Simulation summary

| crystal | space group | system | method | remark | spin-up minus spin-down p occupation in the atom's PAW sphere [electrons] |
|---|---|---|---|---|---|
| wurtzite AlN | P63mc, No. 186 | defect pair of a nitrogen interstitial and a substitutional hafnium impurity at the aluminum site, charge +1, spin 1/2, about C1 symmetry, nucleus: N with 1 N at 1.34 Å, 1 Al at 1.80 Å and 1 Hf at 2.05 Å, part of the defect and with the most spin | HSE06 | - | 0.373 |
| α-quartz SiO2 | P3221, No. 154 | defect pair of a substitutional tin impurity at the silicon site and a substitutional phosphorus impurity at the silicon site, charge 0, spin 1/2, about C1 symmetry, nucleus: O with 1 Si at 1.59 Å and 1 Sn at 1.97 Å, 1.97 Å from the atom with the most spin | HSE06 | - | 0.019 |
| wurtzite GaN | P63mc, No. 186 | defect pair of a hydrogen interstitial and a substitutional tin impurity at the gallium site, charge +1, spin 1/2, about Cs symmetry, nucleus: N with 1 H at 1.03 Å and 3 Ga at 1.97 Å, 2.54 Å from the atom with the most spin | HSE06 | this charge is never the stable one | 0.029 |
| monoclinic HfO2 | - | defect pair of a substitutional strontium impurity at the hafnium site and a substitutional sulfur impurity at the oxygen site, charge +1, spin 1/2, on the O site with 3 Hf at a mean 2.08 Å, about C1 symmetry, nucleus: O with 4 Hf at 2.12 to 2.28 Å, 2.8 Å from the atom with the most spin | HSE06 | this charge is never the stable one | 0.009 |
| Si2N2O | Cmc21 | Cr on Si's site, charge -2, spin 2, about C1 symmetry, nucleus: N with 2 Si at 1.65 Å and 1 Cr at 2.02 Å, 2.02 Å from the atom with the most spin | HSE06 | - | -0.007 |
| alpha-Al2O3 | R-3c, No. 167 | defect pair of a substitutional zinc impurity at the aluminum site and a substitutional germanium impurity at the aluminum site, charge +1, spin 1/2, about C1 symmetry, nucleus: O with 3 Al at 1.86 to 1.95 Å and 1 Zn at 1.92 Å, 3.93 Å from the atom with the most spin | HSE06 | - | 0.147 |
| HfSiO4 | I41/amd | P on Si's site next to a vacancy of Hf, charge 0, spin 1/2, about C1 symmetry, nucleus: O with 1 Si at 1.70 Å and 1 Hf at 2.36 Å, with the most spin | HSE06 | this charge is never the stable one | 0.699 |
| c-BN | - | defect pair of a hydrogen interstitial and a substitutional magnesium impurity at the boron site, charge +1, spin 1/2, about Cs symmetry, nucleus: N with 4 B at 1.55 to 1.57 Å, 2.36 Å from the atom with the most spin | HSE06 | probably depends on the cell's size | 0.050 |
| cubic Y2O3 | Ia-3, No. 206 | defect pair of a vacant oxygen site and a substitutional nitrogen impurity at the oxygen site, charge 0, spin 1/2, about C1 symmetry, nucleus: O with 4 Y at 2.23 to 2.30 Å, 2.23 Å from the atom with the most spin | HSE06 | - | 0.007 |
| monoclinic Ga2O3 | - | substitutional rhodium impurity at the gallium site, charge +2, spin 1, on the Ga site with 6 O at a mean 2.00 Å, about Cs symmetry, nucleus: O with 1 Rh at 1.91 Å and 2 Ga at 1.91 to 2.05 Å, 1.91 Å from the atom with the most spin, mean of 2 alike | HSE06 | - | 0.207 |
| baddeleyite (ZrO2) | - | defect pair of a substitutional germanium impurity at the zirconium site and a substitutional fluorine impurity at the oxygen site, charge 0, spin 1/2, on the O site with 3 Zr at a mean 2.09 Å, about C1 symmetry, nucleus: O with 3 Zr at 2.12 to 2.24 Å and 1 Ge at 2.23 Å, 2.23 Å from the atom with the most spin | HSE06 | this charge is never the stable one | 0.076 |
| cubic MgO | Fm-3m, No. 225 | defect pair of a substitutional nitrogen impurity at the oxygen site and a substitutional nitrogen impurity at the oxygen site, charge +3, spin 1/2, about C2v symmetry, nucleus: N with 1 N at 1.19 Å and 6 Mg at 2.17 to 2.54 Å, part of the defect and with the most spin | HSE06 | - | 0.307 |
| tetragonal SrTiO3 | I4/mcm | Cd on Ti's site, charge -1, spin 1/2, about C1 symmetry, nucleus: O with 1 Ti at 1.91 Å, 1 Cd at 2.22 Å and 2 Sr at 2.45 to 2.51 Å, 2.24 Å from the atom with the most spin | HSE06 | this charge is never the stable one; some of the distortion may be the host's own | 0.365 |
| ordered Hf0.5Zr0.5O2 | Pc, No. 7 | substitutional sulfur impurity at the oxygen site, polar orthorhombic phase, Hf and Zr in alternate (001) planes, charge +1, spin 1/2, on the O site with 2 Hf and 1 Zr at a mean 2.11 Å, about C1 symmetry, nucleus: O with 2 Hf at 2.15 to 2.25 Å and 2 Zr at 2.18 to 2.23 Å, 2.88 Å from the atom with the most spin | HSE06 | this charge is never the stable one | 0.016 |
| rutile SnO2 | P42/mnm | Zn on Sn's site, charge 0, spin 1, about C2v symmetry, nucleus: O with 2 Sn at 2.14 to 2.16 Å and 1 Zn at 2.32 Å, with the most spin, mean of 2 alike | HSE06 | a lower, rearranged state exists | 0.728 |
| wurtzite ZnO | P63mc | Cu on Zn's site next to a vacancy of O, charge 0, spin 1/2, about Cs symmetry, nucleus: O with 1 Cu at 1.95 Å and 3 Zn at 1.97 to 2.00 Å, 1.95 Å from the atom with the most spin, mean of 2 alike | HSE06 | this charge is never the stable one | 0.043 |
| hexagonal La2O3 | - | substitutional cobalt impurity at the lanthanum site, charge 0, spin 2, about Cs symmetry, nucleus: O with 1 Co at 1.95 Å and 3 La at 2.35 to 2.36 Å, 1.95 Å from the atom with the most spin | HSE06 | - | 0.141 |
| α-quartz GeO2 | P3121 | Al on Ge's site, charge +1, spin 1, about C2 symmetry, nucleus: O with 1 Al at 1.84 Å and 1 Ge at 1.86 Å, with the most spin, mean of 2 alike | HSE06 | - | 0.690 |